Computed values

Compound, Case, Theory, Remark, Result
gas-phase reaction Hf(CH3O)3Cp + HOSiH2OSiH2OH → Hf(OSiH2OSiH2OH)(CH3O)3 + CpH, path: direct proton transfer from the second OH; second reactant: a molecular model of a pair of neighbouring silanols; surface modeled: silica, PBE0-D3(BJ)//ωB97X-D3(BJ), not checked against measurements, "transition-state enthalpy at 298 K (relative to the separated reactants, singlet path, step 2 of 2) -7.7 kJ/mol"
SiF4 + AlH(CH3)2 → SiHF3 + Al(CH3)2F (gas-phase ligand exchange), -, PW6B95-D3(BJ)//ωB97X-D3(BJ), not checked against measurements, "transition-state enthalpy at 298 K (relative to the separated reactants, singlet path, step 2 of 2) -27.9 kJ/mol"
gas-phase oxidative addition Ir(MeCp) + CH4 → IrH(MeCp)(CH3), -, r²SCAN-D4//ωB97X-D3(BJ), the same calculation in ωB97M-V missed its lab check on activation energies; a lower saddle may exist; one step's saddle wasn't found in DFT; strong spin-orbit coupling is left out, "transition-state enthalpy at 298 K (relative to the separated reactants, singlet path, step 2 of 2) -38.1 kJ/mol"
gas-phase ligand exchange Pt(MeCp)(CH3)3 + AlH(CH3)2 → PtH(MeCp)(CH3)2 + Al(CH3)3, -, ωB97M-V//ωB97X-D3(BJ), not checked against measurements, "transition-state enthalpy at 298 K (relative to the separated reactants, singlet path, step 2 of 2) 10.3 kJ/mol"
HfF4 + Al(C2H5)3 → Hf(C2H5)F3 + Al(C2H5)2F (gas-phase ligand exchange), -, ωB97M-V//ωB97X-D3(BJ), not checked against measurements; one step's saddle wasn't found in DFT, "transition-state enthalpy at 298 K (relative to the separated reactants, singlet path, step 2 of 2) -53.4 kJ/mol"
gas-phase ligand exchange Ru(Me-amd)2(CO)2 + Al(CH3)3 → Ru(Me-amd)(CH3)(CO)2 + Al(Me-amd)(CH3)2, "Me-amd: N,N'-dimethylacetamidinate", PBE0-D3(BJ)//ωB97X-D3(BJ), not checked against measurements, "transition-state enthalpy at 298 K (relative to the separated reactants, singlet path, step 1 of 2) -23.0 kJ/mol"
the gas-phase ligand exchange Ni(CH2CHCH2)Cp + SiH3N(CH3)2 → Ni(N(CH3)2)Cp + SiH3CH2CHCH2, -, ωB97M-V//ωB97X-D3(BJ), "not checked against measurements; spin-contaminated; part of the path wasn't followed, so the barrier may be higher", "transition-state enthalpy at 298 K (relative to the separated reactants, singlet path) 126.7 kJ/mol"
gas-phase reaction SiCl(CH3)3 + Si(NH2)(OSiH3)3 → Si(CH3)3(NHSi(OSiH3)3) + HCl, second reactant: a molecular model of an amino group on oxide; surface modeled: silicon oxynitride, PBE0-D3(BJ)//ωB97X-D3(BJ), not checked against measurements, "transition-state enthalpy at 298 K (relative to the separated reactants, singlet path, step 2 of 2) -0.8 kJ/mol"
the gas-phase oxygen transfer MoOF4 + CO → MoF4 + CO2, -, PBE0-D3(BJ)//ωB97X-D3(BJ), "the same calculation in ωB97M-V missed its lab check on activation energies; spin-contaminated; part of the path wasn't followed, so the barrier may be higher", "transition-state enthalpy at 298 K (relative to the separated reactants, singlet path) 165.2 kJ/mol"
gas-phase ligand exchange Ru(EtCp)2 + AlH3 → RuH(EtCp) + AlH2(EtCp), -, PBE0-D3(BJ)//ωB97X-D3(BJ), not checked against measurements, "transition-state enthalpy at 298 K (relative to the separated reactants, singlet path, step 1 of 2) 54.4 kJ/mol"
protonolysis reaction PtCl2(CO)2(g) + CH3OH(g) → Pt(CH3O)Cl(CO)2(g) + HCl(g), -, PW6B95-D3(BJ)//ωB97X-D3(BJ), the same calculation in ωB97M-V missed its lab check on activation energies; one step's saddle wasn't found in DFT, "transition-state enthalpy at 298 K (relative to the separated reactants, singlet path, step 1 of 2) 96.3 kJ/mol"
Rh(CH2CHCH2)3 + AlCl3 → Rh(CH2CHCH2)2Cl + Al(CH2CHCH2)Cl2 (gas-phase ligand exchange), -, ωB97M-V//ωB97X-D3(BJ), not checked against measurements, "transition-state enthalpy at 298 K (relative to the separated reactants, singlet path, step 1 of 2) -55.1 kJ/mol"
gas-phase oxidative addition WCp2 + CH4 → WH(CH3)Cp2, -, PBE0-D3(BJ)//ωB97X-D3(BJ), the same calculation in ωB97M-V missed its lab check on activation energies; DFT didn't confirm the whole path; strong spin-orbit coupling is left out, "transition-state enthalpy at 298 K (relative to the separated reactants, singlet path, step 2 of 2) 28.5 kJ/mol"
the gas-phase silylation Rh(C2H4)2(acac) + Si2H6 → Rh(C2H4)2(SiH3) + SiH3OC(CH3)(CHC(CH3)(O)), acac: acetylacetonate, PW6B95-D3(BJ)//ωB97X-D3(BJ), not checked against measurements; a far lower saddle may exist, "transition-state enthalpy at 298 K (relative to the separated reactants, singlet path, step 2 of 2) 26.2 kJ/mol"
the gas-phase ligand exchange Rh(CH2CHCH2)3 + BH3 → RhH(CH2CHCH2)2 + BH2CH2CHCH2, -, r²SCAN-D4//ωB97X-D3(BJ), not checked against measurements; a lower saddle may exist, "transition-state enthalpy at 298 K (relative to the separated reactants, singlet path, step 1 of 2) -1.6 kJ/mol"
gas-phase oxidative addition Mo(CH2CHCH2)Cp(CO) + SiH2Cl2 → MoH(CH2CHCH2)(SiHCl2)Cp(CO), -, r²SCAN-D4//ωB97X-D3(BJ), the same calculation in ωB97M-V missed its lab check on activation energies, "transition-state enthalpy at 298 K (relative to the separated reactants, singlet path, step 2 of 2) 4.2 kJ/mol"